DFT results

Compound; Space group; System; Method; Remark; Result
Mo(CO)6 adsorbed on bare monoclinic HfO2(001); -; coverage 0.95 per nm², intact; RPA+rSE@PBEsol//r2SCAN+rVV10; "not checked against measurements; the surface is metastable, as it has a lower form; a bond of the surface opens"; electronic adsorption energy ΔE_ads, exothermic negative -2.09 eV
HfZrO₄ (HZO); Pc, #7; Al–Y complex (Al_Zr–Y_Hf), polar orthorhombic phase, Hf and Zr in alternate (001) planes, charge -1, spin 1/2, about C1 symmetry, nucleus: O with 1 Al at 2.00 Å, 1 Zr at 2.06 Å and 1 Hf at 2.17 Å, 2.47 Å from the atom with the most spin; DFT-HSE06; this charge is never the stable one; "¹⁷O A-tensor eigenvalue of smallest magnitude -5.61 MHz; ¹⁷O principal hyperfine coupling constant (middle by magnitude) -6.02 MHz; largest-magnitude principal value of the ¹⁷O hyperfine tensor -55.4 MHz; core contribution to the ¹⁷O Fermi contact term 13.8 MHz"
bare (0001)-oriented cobalt surface; -; "surface Co atom (bonded to 9 Co, and to S of the adsorbate; 0.1 Å above the adsorbate-free surface's top heavy atom; one of 2 alike) beside intact adsorbed BuSH, adsorbed at a surface density of 1.19 × 10¹⁴ per cm²"; r2SCAN on r2SCAN+rVV10 geometries; at best metastable, as a reacted form is lower; "ground-state QTAIM charge of Co 0.04 e; final-state partial charge on Co from Bader analysis, including the charge of the core hole -0.04 e; ground-state spin moment on the cobalt atom 1.68 μ_B; Co local spin moment in the core-ionized state 0.44 μ_B"
In-Zn-O in the amorphous phase (In:Zn at. ratio 2:1); -; "O atom (of a hydroxyl; neighbours Zn at 2.02 Å (which has 4 O), Zn at 2.13 Å (5 O), In at 2.24 Å (6 O); H at 0.982 Å; 0.98 Å from the defect) at interstitial H (charge +1; as a hydroxyl; nearest metals Zn at 2.3 Å, In at 2.6 Å, In at 2.6 Å, Zn at 2.6 Å and In at 2.9 Å)"; LAK with a full core hole on r2SCAN geometries; "such values missed their lab check; a learned potential made the glass"; "O K-edge onset energy relative to that of the same atom in the defect-free cell 2.45 eV; change in oxygen K-edge X-ray absorption centroid energy from that of the same atom without the defect 0.96 eV"
amorphous In-Ga-Zn oxide (In:Ga:Zn = 10:1:1); -; "O atom (bonded to 2 In and 1 Ga; 3.23 Å from the defect) at an O vacancy holding two H (charge 0; as two H on metals; the missing O was bonded to 2 Ga and 1 Zn; nearest metals Ga at 1.6 Å, Ga at 2.1 Å, Zn at 2.1 Å, Ga at 3.2 Å and In at 3.5 Å)"; DFT-r2SCAN; "such values missed their lab check; a learned potential made the glass; includes a lasting rearrangement of the glass"; "C_Q(¹⁷O) 4.98 MHz; quadrupole asymmetry parameter η 0.47"
rutile germania; P4₂/mnm, #136; Os-on-Ge substitution, charge +1, spin 3/2, about D2h symmetry, nucleus: O with 3 Ge at 1.88 to 1.91 Å, 3.45 Å from the atom with the most spin, mean of 4 alike; PBEsol on HSE06 geometries; "the ground state is unsure; not a gapped ground state in this method"; "¹⁷O isotropic hyperfine coupling constant -3.60 MHz; electron–nuclear dipolar coupling constant T for ¹⁷O (A∥ = A_iso + 2T) -0.69 MHz; electric quadrupole interaction constant eQV_zz/h of O-17 7.97 MHz; Voronoi spin population of the atom 0.016 electrons"
AlN (aluminum nitride); -; Ge–S complex (Ge_Al–S_N), charge +1, spin 1/2, about Cs symmetry, nucleus: N with 3 Al at 1.89 to 1.91 Å and 1 Ge at 1.91 Å, 1.91 Å from the atom with the most spin; r2SCAN on HSE06 geometries; "this charge is never the stable one; in a test radical the isotropic part was over 25% off the all-electron value"; "isotropic hyperfine parameter A_iso of ¹⁴N 44.1 MHz; nitrogen-14 anisotropic hyperfine parameter (A∥ − a)/2 4.67 MHz"
Si₂Cl₆* → SiCl₂SiCl₃* + Cl* step on Ni-terminated δ-Ni₂Si(100), indexed with b < a < c, at an Si precoverage of 13.4 nm⁻²; -; surface cell area 1.05 nm²; r2SCAN+rVV10//rev-vdW-DF2; "the same calculation in rev-vdW-DF2 missed its lab check on clean surfaces' barriers; the saddle is mainly another motion than the bond's breaking; it binds differently on the clean surface; the clean surface's value is doubtful"; ΔEa,app (covered − clean), with gas-phase reference states 0.93 eV
bare W(110); -; "band of the W-O stretch of O bonded to C and two W (mixed with the skeletal bend at C bonded to O, Ru and three W; one mode per cell) at the reacting site after the step Ru(dmbd)(CO)3 → Ru(dmbd)(CO)2* + CO* (dmbd = 2,3-dimethylbutadiene), 1.1 nm² cell"; rev-vdW-DF2; the product may have lower forms; average length of the stretching bonds 2.243 Å
silanol-terminated SiO₂ (α-cristobalite, (101) face) with 4.9 single ≡Si–OH sites per nm²; -; "C atom (in a molecule with no bond to the surface; bonded to 3 H and N; one of 4 alike) of intact adsorbed SiH2(NMe2)2, adsorbed at a surface density of 0.61 × 10¹⁴ per cm²"; r2SCAN ΔSCF on r2SCAN+rVV10 geometries; not checked against measurements; "core-level C 1s binding-energy shift (relative to C bonded to 3 H and N in gaseous SiH2(NMe2)2) 0.40 eV; initial-state part of the C 1s shift (relative to C bonded to 3 H and N in gaseous SiH2(NMe2)2) 1.02 eV; final-state (screening) part of the C 1s shift (relative to C bonded to 3 H and N in gaseous SiH2(NMe2)2) -0.62 eV"
a 5-atom Sb cluster on monolayer 1T-PtSe2; -; lowest form found, unreacted with the surface; rev-vdW-DF2; "the same calculation in r2SCAN+rVV10 missed its lab check; the intact adatom is only metastable"; "energy gain per atom on clustering of isolated adatoms (positive if clustering is favorable) 1.67 eV; adatom detachment energy (one atom, final state an isolated adatom) 1.36 eV"
aqueous cleavage of the Ge-Si bond of Ge(OH)-Si at a corner of a ten-atom cage cut from silicon and capped with H, as on a (111) face, with Si elsewhere (a cluster model of SiGe) by OH⁻; -; 3 additional explicit water molecules, 1 M etchant, associative pathway, not the lowest path found; ωB97M-V/SMD//B3LYP-D4; "this method missed its lab check; ωB97M-V's barriers for Ge and SiGe are far above those from measured etch rates"; Gibbs free energy barrier at 25 °C (largest rise from the reactants or any preceding minimum) 100.0 kJ mol⁻¹
In-Ga-O in the amorphous phase (In:Ga at. ratio 1:2); -; "Ga atom (bonded to 4 O; to 5 O without the defect; 2.52 Å from the defect) at interstitial H (charge -1; as a hydroxyl; nearest metals Ga at 2.5 Å, Ga at 2.5 Å, Ga at 2.5 Å, Ga at 2.6 Å and In at 2.8 Å)"; DFT-r2SCAN; "such values missed their lab check; a learned potential made the glass; metals trap two of the electrons, and in HSE06 such forms are almost never as stable as charge +1; includes a lasting rearrangement of the glass"; "⁷¹Ga quadrupolar coupling constant C_Q -14.8 MHz; quadrupole asymmetry parameter η 0.40"
Al-terminated θ-CuAl₂(001) precovered with 2.2 dmap per nm², with AlH(CH₃) adsorbed; -; 1.83 nm² cell, dmap: 1-dimethylamino-2-propoxide; optB88-vdW//rev-vdW-DF2; "the same calculation in rev-vdW-DF2 missed its lab check on clean surfaces; the surface itself rearranges"; ΔE_form with Al(s) and CH₄(g) as reference states -0.23 eV
hydroxylated α-Al₂O₃(0001), with 15.3 bridging OH per nm²; -; "reaction O-Al(OMe)2* + H2O → O-Al(OH)(OMe)* + MeOH (co-reactant's ligand exchange; following O-H* + Al(OMe)3 → O-Al(OMe)2* + MeOH; the grafted Al is bonded to one O and two OH of the surface), 1.37 nm² supercell"; r2SCAN+rVV10; -; "highest occupied level of the slab relative to the vacuum level before the reaction -5.71 eV; slab LUMO energy relative to vacuum before the reaction step -0.83 eV; outward dipole change Δμ per cell (TS − initial surface) 0.00 e Å"
HfO₂/SiO₂/Si₀.₇₅Ge₀.₂₅(001) (channel strained to Si); -; "Si dangling bond (backed by one Ge, one O and one Si) with added OH (charge 0; 0.2 Å into the amorphous SiO2 from the Si0.75Ge0.25/SiO2 interface at the channel's upper face; nearest its centre are O at 0.5 Å, H at 1.0 Å and Si at 1.3 Å) in a stack"; PBEsol on HSE06 geometries; "atoms' shifts narrowly missed their lab check; one small model of the interface; the alloy is an ordered stand-in"; defect-induced initial-state Ge 2p CLS of a single atom at 4.8 Å from the centre of the defect -0.02 eV
Mg₃CdTe₄; P4̄3m, #215; Y-on-Cd substitution, ordered alloy, at the chemical-potential limit that minimizes the defect formation energy, μ_Y = -2.67 eV and μ_Cd = 0 eV referenced to the elements; r2SCAN+rVV10 with HSE06 band edges + a polaron self-interaction correction; not checked against measurements; defect formation energy at the valence band maximum (q = 0) 2.18 eV
amorphous In-Ga-Zn-O (In:Ga:Zn = 1:3:6); -; "O atom (neighbours Zn at 1.94 Å (which has 3 O), Ga at 1.94 Å (4 O), Ga at 1.97 Å (4 O), Zn at 2.37 Å (4 O); 2.0 Å from the defect) at an O vacancy (charge +2; the missing O was bonded to 2 Ga and 1 Zn; nearest metals Ga at 1.6 Å, Ga at 2.0 Å, Zn at 2.4 Å, Ga at 3.3 Å and Zn at 3.3 Å), 1 eV broadening, energies calibrated against the measured ZnO peak"; LAK with a full core hole on r2SCAN geometries; "such values missed their lab check; a learned potential made the glass; includes a lasting rearrangement of the glass"; "photon energy at which the O K-edge absorption cross section first reaches 0.25 Mb 532.36 eV; normalized first moment of the O K-edge XAS spectrum over 528–548 eV 538.09 eV; O K-edge NEXAFS peak position (1st of 3) 533.9 eV; O K-edge absorption peak energy (2nd of 3 peaks) 537.4 eV; E_peak (O K-edge absorption, peak 3 of 3) 545.1 eV"
a-InGaZnO₄ (6.9 OH/nm²); -; band of the O-H stretch of hydrogen-bonded OH bonded to Ga (one mode per cell) at the reacting site after the step O-SnMe3* + H2O → O-SnMe2(OH)* + CH4 (earlier: SnMe4 binds at O-H and loses Me as CH4), cell area 1.2 nm²; rev-vdW-DF2; "such values missed their lab check in r2SCAN+rVV10; one small patch, and a learned potential made the glass; the product may have lower forms"; band position (harmonic approximation) 3306 cm^-1
surface reaction SiH₃Cl* → SiH₂Cl* + H* over NiSi(111) (Ni/Si termination) at an acac coverage of 1.9 per nm²; -; 1.54 nm² cell, acac: acetylacetonate; harmonic transition-state theory on optB88-vdW//rev-vdW-DF2; "the same calculation in rev-vdW-DF2 missed its lab check on clean surfaces' barriers; getting through the layer probably has a higher barrier"; "log10(kf/s⁻¹) at 200 °C 10.1; log10(kf/s⁻¹) at 300 °C 10.5; log10(kf/s⁻¹) at 400 °C 10.7; 300 °C reverse rate constant per site at unit coverages, log10(k/s⁻¹) 4.3; log10 of the reactive uptake coefficient at 300 °C, excluding site blocking by the layer -0.6"
shorted capacitor of tetragonal (P4mm) BaTiO3 (001) on SrO-ended SrRuO3(001) and under TiN(001); -; 17 cation planes thick, ending in TiO2, cubic perovskite SrRuO3 and rock-salt TiN strained to fit the film, abrupt single-domain model, polarized away from the top interface, at the interface that the polarization points toward; r2SCAN+rVV10; "not checked against measurements; the top electrode is strained by up to 6.1%"; "density of atomic contacts across the interface between film-side Ti and electrode-side Sr 25.4 per nm²; minimum d(Ti–Sr) across the interface (film Ti, electrode Sr) 3.41 Å; mean contact distance between the film's titanium and the electrode's strontium atoms 3.41 Å; density of atomic contacts across the interface between film-side Ba and electrode-side Sr 6.4 per nm²; minimum d(Ba–Sr) across the interface (film Ba, electrode Sr) 3.99 Å; mean contact distance between the film's barium and the electrode's strontium atoms 3.99 Å"
Si₄O₅N₂-covered Si(001); -; "Si atom (bonded to 1 H at 1.50 Å and 3 Si at 2.36 to 2.43 Å; bonded to the added H; 0.8 Å into the Si from the interface) at an O vacancy with added H (charge +1; 0.1 Å into the Si from the interface) in a stack"; DFT-HSE06; one small model of the interface; Si IAO charge (ground state) 0.01 e
HfSiO4; I41/amd; P on Si's site next to Ti on Hf's site, charge -3, spin 1, about C1 symmetry, nucleus: Ti with 7 O at 2.10 to 2.44 Å, part of the defect and with the most spin; PBEsol on HSE06 geometries; "transition-metal guests' couplings missed their lab check; the orbital term is left out, and may be large"; A_dip(⁴⁷Ti) (A∥ = A_iso + 2A_dip) -4.93 MHz
Zr-doped wurtzite ZnO with Zr on 4.17% of cation sites and charge-compensating vacancies on 4.17% of cation sites; -; fully relaxed, one Zn₄₄Zr₂O₄₈ SQS, uniform switching through the layered hexagonal (P6_3/mmc) structure; r2SCAN+rVV10; -; "saddle-point volume per cation site 22.68 Å^3; lattice parameter ratio c/a of the transition-state structure 1.312; theoretical band gap (at the transition state) 1.4 eV"